Calculated properties

1. La2Cu4Ge3As (103) surface (#99): the study of adsorption in HSE06 (starting from r2SCAN's structures) adsorption energy of HCOO by HSE06 -2.43 eV